- MgGa2Ge (space group P4/mmm, No. 123): r2SCAN meta-GGA quadrupole coupling size (Ga) 7.98 MHz, highest NQR line (Ga) 4.11 MHz, field gradient Vzz (Ge) 9.41 ×10²¹ V/m², field gradient's asymmetry (Ge) 0.00, quadrupole coupling size (Ge) 44.6 MHz, highest NQR line (Ge) 7.43 MHz